DFT results

* Ti$_{3}$Nb (I4/mmm, No. 139): PBE DOS within ~0.2 eV of E$_{F}$ 1.675 states/eV per atom
* Hg4SnGeSe8 (C2): PBE mean bond length at the Sn site for 4-fold coordination 2.583 Å, mean bond length at the Ge site for 4-fold coordination 2.421 Å